First-principles data

With r2SCAN meta-GGA, we obtain for Au2ZnSiS4 in I-42m (at 4 GPa) an effective mass of electrons of 0.16 m_0.